Task: estimate the harmonic transition-state theory on rev-vdW-DF2 result for the dissociation of Mo(N(CH3)2)4* into Mo(CH3NCH2)(N(CH3)2)3* and H* on Mo(110) with 9.1 preadsorbed C atoms per nm² (1.75 nm² cell) (remark: this method missed its lab check on clean surfaces' barriers; the surface itself rearranges; the layer rearranges into a lower form than its reference; it may split as it lands; the layer has a lower arrangement that the search missed; counts from the reactant's rearranged layer; may include a further rebuilding of the surface).
Answer: log10 of the forward rate constant in s⁻¹ (200 °C) 5.3, log10 of the forward rate constant in s⁻¹ (300 °C) 6.6 and log10 of the forward rate constant in s⁻¹ (400 °C) 7.5

Task: estimate the harmonic transition-state theory on rev-vdW-DF2 result for the reaction CH2CH* + O* → C2H2* + OH* on Ru(10-15) (remark: this method missed its lab check on barriers).
Answer: log10 of the forward rate constant in s⁻¹ (200 °C, per site at unit coverages) -0.7, log10 of the forward rate constant in s⁻¹ (300 °C, per site at unit coverages) 1.7, log10 of the forward rate constant in s⁻¹ (400 °C, per site at unit coverages) 3.5 and log10 of the backward rate constant in s⁻¹ (300 °C, per site at unit coverages) -0.4

Q: What does harmonic transition-state theory on rev-vdW-DF2 give for the surface dissociation step H2(ad) → 2 H(ad) on iridium(111) with a pre-existing iodine coverage of 6.8 atoms per nm² (1.03 nm² cell) (remark: this method missed its lab check on clean surfaces' barriers; an adsorbed state may be short-lived; getting through the layer probably has a higher barrier; no saddle was found on the path)?
A: The log10 of the forward rate constant in s⁻¹ (200 °C) is 8.3, the log10 of the forward rate constant in s⁻¹ (300 °C) is 8.7 and the log10 of the forward rate constant in s⁻¹ (400 °C) is 9.0.

Q: What does harmonic transition-state theory on rev-vdW-DF2 give for the reaction Rh(cyclo[CH2CH2CHCHCH2CHCHCH])(Cp)* → Rh(Cp)* + cyclo[CH2CH2CHCHCH2CHCHCH]* on Rh(211) (remark: this method missed its lab check on barriers; the barrier may be far too high, as the path may not begin at the reactant's lowest pose)?
A: The log10 of the forward rate constant in s⁻¹ (200 °C) is 4.5, the log10 of the forward rate constant in s⁻¹ (300 °C) is 6.1, the log10 of the forward rate constant in s⁻¹ (400 °C) is 7.3 and the log10 of the backward rate constant in s⁻¹ (300 °C, per site at unit coverages) is -0.6.

Task: estimate the harmonic transition-state theory on rev-vdW-DF2 result for the H-transfer step from adsorbed CH2CNHCH to the Co(0001) surface, CH2CNHCH* → CH2CNHC* + H* (remark: this method missed its lab check on barriers).
Answer: log10 of the forward rate constant in s⁻¹ (200 °C) 8.0, log10 of the forward rate constant in s⁻¹ (300 °C) 8.9, log10 of the forward rate constant in s⁻¹ (400 °C) 9.5 and log10 of the backward rate constant in s⁻¹ (300 °C, per site at unit coverages) 8.1

Q: What does harmonic transition-state theory on r2SCAN+rVV10//rev-vdW-DF2 give for the reaction CH3C(CH2)C(CH3)CH3* → dmbd* + H* on Al-terminated RuAl(100) (dmbd: 2,3-dimethylbutadiene) (remark: the same calculation in rev-vdW-DF2 missed its lab check on barriers)?
A: The log10 of the forward rate constant in s⁻¹ (200 °C) is 1.4, the log10 of the forward rate constant in s⁻¹ (300 °C) is 3.4, the log10 of the forward rate constant in s⁻¹ (400 °C) is 4.8 and the log10 of the backward rate constant in s⁻¹ (300 °C, per site at unit coverages) is 4.0.

Q: What does harmonic transition-state theory on rev-vdW-DF2 give for the reaction CH2NH* → CH2N* + H* on Si/Ti-terminated C54-TiSi2(131) (axes a < b < c) (remark: this method missed its lab check on barriers)?
A: The log10 of the forward rate constant in s⁻¹ (200 °C) is -0.3, the log10 of the forward rate constant in s⁻¹ (300 °C) is 2.1, the log10 of the forward rate constant in s⁻¹ (400 °C) is 3.8, the log10 of the backward rate constant in s⁻¹ (300 °C, per site at unit coverages) is -1.7 and the log10 of the reaction probability per collision from the gas (300 °C) is 0.0.

Q: What does harmonic transition-state theory on optB88-vdW//rev-vdW-DF2 give for AlClI(ads) → AlCl(ads) + I(ads) on Al3Sc(111) with mixed Al/Sc termination (remark: the same calculation in rev-vdW-DF2 missed its lab check on barriers)?
A: The log10 of the forward rate constant in s⁻¹ (200 °C) is 12.0, the log10 of the forward rate constant in s⁻¹ (300 °C) is 12.1, the log10 of the forward rate constant in s⁻¹ (400 °C) is 12.2 and the log10 of the backward rate constant in s⁻¹ (300 °C, per site at unit coverages) is 10.3.

Task: estimate the harmonic transition-state theory on optB88-vdW//rev-vdW-DF2 result for the reaction MoI4* → MoI3* + I* on Mo/Si-terminated tetragonal MoSi2(110) (remark: the same calculation in rev-vdW-DF2 missed its lab check on barriers; the saddle has no imaginary mode on a rigid slab).
Answer: log10 of the forward rate constant in s⁻¹ (200 °C) 8.1, log10 of the forward rate constant in s⁻¹ (300 °C) 8.9, log10 of the forward rate constant in s⁻¹ (400 °C) 9.5, log10 of the backward rate constant in s⁻¹ (300 °C, per site at unit coverages) 10.6 and log10 of the reaction probability per collision from the gas (300 °C) 0.0

Task: estimate the harmonic transition-state theory on rev-vdW-DF2 result for the elementary step SiH3OH* + * → SiH2OH* + H* on tetragonal WSi2(112) with Si termination (remark: this method missed its lab check on barriers).
Answer: log10 of the forward rate constant in s⁻¹ (200 °C) 8.4, log10 of the forward rate constant in s⁻¹ (300 °C) 9.0, log10 of the forward rate constant in s⁻¹ (400 °C) 9.4, log10 of the backward rate constant in s⁻¹ (300 °C, per site at unit coverages) 0.9 and log10 of the reaction probability per collision from the gas (300 °C) -2.6